antiferroelectric orthorhombic lead hafnium oxide (compare: mixture) was studied in RPBE against the same mixture relaxed again, where its RPBE reaction energy for formation from the competing phases equals 21 meV atom⁻¹. Sc6Hf2WC8 in P-31m (compare: mixture) was studied in RPBE against the same mixture relaxed again, where its RPBE reaction energy for formation from the competing phases equals 47 meV atom⁻¹. Within RPBE against the same mixture relaxed again, Li7Hf14N18 in C2/m (compare: mixture) is found to have a RPBE reaction energy for formation from the competing phases of 25 meV atom⁻¹. Th7Co4Ge2Si7 in Pm (compare: mixture) was studied in RPBE against the same mixture relaxed again, where its RPBE reaction energy for formation from the competing phases equals 26 meV atom⁻¹. Within RPBE against the same mixture relaxed again, Ti5Ta3N8 in Im-3m (compare: mixture) is found to have a RPBE reaction energy for formation from the competing phases of 94 meV atom⁻¹. Mg3WO6 in R-3 (compare: mixture) was studied in RPBE against the same mixture relaxed again, where its RPBE reaction energy for formation from the competing phases equals 12 meV atom⁻¹. Li2GeO3 (lithium metagermanate) in C2/c (compare: mixture) was studied in RPBE against the same mixture, where its RPBE reaction energy for formation from the competing phases equals 8 meV atom⁻¹. Fe7Ni8Ge8 in F-43m (compare: mixture) was studied in RPBE against the same mixture relaxed again, where its RPBE reaction energy for formation from the competing phases equals 172 meV atom⁻¹.